Calculated properties

crystal	symmetry	system	functional	electron affinity (EA) [eV]
MgCdZn2Te4(11-20) surface	P3m1	8.8-Å-thick slab	HISS	3.12